{"formula": "SiTe3S", "sg": "Cm", "xc": "DFT-LDA", "cell volume per atom [Å³/atom]": 26.6}
{"formula": "SnSeS", "case": "2D form, +3% biaxial strain in its plane", "xc": "HSE06@PBE", "electron affinity (EA) [eV]": 5.11}
{"formula": "Pt2YGdSb2", "sg": "R3m, #160", "xc": "PET-OMat-S (machine-learned potential)", "VRH shear modulus G [GPa]": 46.70, "E_Hill [GPa]": 120.8, "elastic stiffness coefficient c11 [GPa]": 160.4, "elastic stiffness coefficient c12 [GPa]": 66.21, "elastic stiffness coefficient c13 [GPa]": 65.34, "elastic stiffness coefficient c33 [GPa]": 161.5}
{"formula": "GST124", "case": "2D form, +1% uniaxial strain along a shortest lattice vector", "xc": "HSE06 hybrid DFT", "remark": "doubtful: the step to a band edge, which was taken from another method's bands, may not hold here", "calculated energy gap [eV]": 0.46}